r²SCAN+rVV10 run on wurtzite-type CoO(0001) surface with a bridging OH coverage of 5.7 nm⁻² (model of the native oxide of Co), MoCl5 adsorbed on a full inhibitor layer of aniline (bound by aniline + OH* → C6H6N* + H2O; 3.6 per nm²), less one molecule per cell,, supercell area of 1.40 nm² (remark: the reference layer relaxed to a lower form) finished: shortest distance from the molecule's Cl to the surface's H = 2.50 Å, shortest distance from the molecule's Cl to the surface's Co = 2.45 Å, height of the precursor's Mo above the undisturbed layer's top heavy atom = -1.3 Å, net Bader charge of the adsorbed molecule = -1.04 e
r²SCAN+rVV10 run on amorphous HfO2 with 6.7 OH per nm², GaCl3 adsorbed on a full inhibitor layer of aniline (bound by aniline + OH* → C6H6N* + H2O; 4.2 per nm²), less one molecule per cell,, 1.19 nm² cell (remark: one patch of a glass that a learned potential made) finished: shortest distance from the molecule's Cl to the surface's H = 2.24 Å, shortest distance from the molecule's Ga to an inhibitor's C = 2.15 Å, height of the precursor's Ga above the undisturbed layer's top heavy atom = -0.7 Å, net Bader charge of the adsorbed molecule = -0.27 e